KNaMg2F6 (space group R3) by DFT-r2SCAN => atomic volume 12.1 Å^3/atom